Simulation summary

orthorhombic LiVO(PO<sub>4</sub>)·2H<sub>2</sub>O (Cmce) by r²SCAN+U -> density 2.65 g/cm³
ZrNiSiP (P4/nmm) by r²SCAN -> density 5.90 g/cm³